Calculated properties

Formula  Space group  System  Functional  Remark  Result
Pd3Se2  R32  (10-11) facet, sites: 1  RPA, on RPBE's structures  -  O adsorption energy (RPA) 2.06 eV
Pd6PtCu  Fm-3m  (111) facet, sites: 1  RPA, on RPBE's structures  -  O adsorption energy (RPA) 0.94 eV
SrPd  Cmcm  (010) facet, sites: 1  RPA, on RPBE's structures  -  O adsorption energy (RPA) -0.54 eV
PtAgBi2  P-3m1  (10-10) surface, sites: 1  RPA, on RPBE's structures  relaxed again to a volume 8% larger than its try's  O adsorption energy (RPA) 1.32 eV
InGeSe  R-3m  (0001) facet, sites: 1  RPA, on RPBE's structures  -  O adsorption energy (RPA) 2.53 eV; S adsorption energy (RPA) 1.65 eV; oxygen adsorption energy minus sulfur adsorption energy within the random-phase approximation (RPA) 0.88 eV
TlPb2Se3  Immm  (103) facet, sites: 1  RPA, on RPBE's structures  relaxed again to a volume 10% larger than its try's  O adsorption energy (RPA) 2.08 eV
FeAl  P4/mmm  (110) facet, sites: 1  RPA, on RPBE's structures  -  O adsorption energy (RPA) -1.00 eV
MgPd2  Pnma  (010) facet, sites: 1  RPA, on RPBE's structures  -  O adsorption energy (RPA) 0.16 eV; adsorption energy of CO in the random phase approximation -1.19 eV; E_ads(O) − E_ads(CO) (RPA) 1.35 eV
L10 FePt  -  (101) facet, sites: 1  RPA, on RPBE's structures  -  O adsorption energy (RPA) 0.26 eV
Ti8C4N3  C2/m  (001) facet, sites: 1  RPA, on RPBE's structures  -  O adsorption energy (RPA) -3.18 eV